Calculated properties

According to RPBE//rev-vdW-DF2, the reaction HCOOH* → CHOH* + O* on Rh(211) precovered with 1.7 (Cp) per nm² (1.78 nm² cell) (remark: the barrier may be too high, as the path starts above the reactants' lowest state; the search may have missed a lower arrangement of the layer) has an activation barrier from the adsorbed reactant of 1.46 eV and a reverse activation barrier from the separately adsorbed products of 1.72 eV.
At the r2SCAN+rVV10//rev-vdW-DF2 level, the reaction CHC* → C2* + H* on Al/Cu-terminated θ-CuAl2(101) (remark: the same calculation in rev-vdW-DF2 missed its lab check; the surface itself rearranges) shows an activation barrier from the adsorbed reactant of 1.54 eV.
At the optB88-vdW//rev-vdW-DF2 level, the surface reaction MoCl4_ads → MoCl3_ads + Cl_ads on Mo(110) with 14.3 × 10¹⁴ cm⁻² of preadsorbed Al (1.12 nm² cell) (remark: the same calculation in rev-vdW-DF2 missed its lab check on clean surfaces' barriers; it may split as it lands; further bonds break past the saddle) shows an activation barrier from the adsorbed reactant of 0.42 eV.
According to rev-vdW-DF2, SiHI2* → SiHI* + I* on Co/Si-terminated CoSi2(110) (remark: this method missed its lab check) has an activation barrier from the adsorbed reactant of 0.05 eV.
According to RPBE//rev-vdW-DF2, the reaction Ni(CH2CHCH2)(Cp)* → Ni(Cp)* + CH2CHCH2* on Ni/Si-terminated NiSi(111) precovered with 2.6 N(CH3)2 per nm² (1.16 nm² cell) (remark: the layer rearranges into a higher form than its reference, and a lower one may exist; the barrier may be too high, as the path starts above the reactants' lowest state; the reactant is unbound in this method, so this means little) has an activation barrier from the adsorbed reactant of 0.79 eV.
At the RPBE//rev-vdW-DF2 level, the reaction Ru(C6H6)(tmm)* → Ru(cyclo[CCHCHCHCHCH])(tmm)* + H* on Ru(0001) precovered with 10.1 O per nm² (1.59 nm² cell, tmm: trimethylenemethane) (remark: the reactant is unbound in this method, so this means little) shows an activation barrier from the adsorbed reactant of 1.13 eV.
At the r2SCAN+rVV10//rev-vdW-DF2 level, SiHF(ads) → SiH(ads) + F(ads) on the Ir(100) surface (remark: the same calculation in rev-vdW-DF2 missed its lab check) shows an activation barrier from the adsorbed reactant of 1.36 eV.
According to optB88-vdW//rev-vdW-DF2, the reaction Co(Me-amd)2* → Co(CH3NC(CH3)NCH2)(Me-amd)* + H* on Co/Si-terminated CoSi(100) precovered with 2.6 N(CH3)2 per nm² (1.56 nm² cell, Me-amd: N,N'-dimethylacetamidinate) (remark: the same calculation in rev-vdW-DF2 missed its lab check on clean surfaces' barriers) has an activation barrier from the adsorbed reactant of 1.24 eV and an energy of the transition state relative to the gas-phase reactant of -1.65 eV.
According to rev-vdW-DF2, the dissociation of adsorbed cyclo[CH(SiI3)CHCHCHCH] into adsorbed Cp and SiI3 on the Si-terminated HfSi(210) surface (lattice parameters b < c < a) (remark: this method missed its lab check; it probably has a faster way to split; further bonds break past the saddle) has an activation barrier from the adsorbed reactant of 0.42 eV and an energy of the transition state relative to the gas-phase reactant of -2.21 eV.
At the r2SCAN+rVV10//rev-vdW-DF2 level, the reaction Ti(N(CH3)2)2Cl2* → Ti(N(CH3)2)Cl2* + N(CH3)2* on Si-terminated C54-TiSi2(111) precovered with 7.3 CH3 per nm² (1.36 nm² cell) (remark: the same calculation in rev-vdW-DF2 missed its lab check on clean surfaces' barriers; the surface itself rearranges; the layer rearranges into a lower form than its reference; an adsorbed state may be short-lived; the layer has a lower arrangement that the search missed; counts from the reactant's rearranged layer; the top may be too high, as its layer is in a higher form than the reactant's; may include a further rebuilding of the surface; a lower path, on which other bonds change too, may exist) shows an activation barrier from the adsorbed reactant of 3.34 eV.
At the rev-vdW-DF2 level, the reaction AlCl3* → AlCl2* + Cl* on Al/Rh-terminated RhAl(110) precovered with 15.8 Al per nm² (1.01 nm² cell) (remark: this method missed its lab check on clean surfaces' barriers; the surface itself rearranges) shows an activation barrier from the adsorbed reactant of 0.18 eV and an energy of the transition state relative to the gas-phase reactant of -1.82 eV.
At the RPBE//rev-vdW-DF2 level, the reaction AlH(CH3)2* → AlH(CH3)* + CH3* on Al-terminated RuAl(100) precovered with 2.5 (EtCp) per nm² (1.61 nm² cell) (remark: the layer rearranges into a higher form than its reference, and a lower one may exist; the barrier may be too high, as the path starts above the reactants' lowest state; the search may have missed a lower arrangement of the layer; the barrier may be too low, as DFT didn't follow the whole path; the reactant is unbound in this method, so this means little) shows an activation barrier from the adsorbed reactant of 1.89 eV.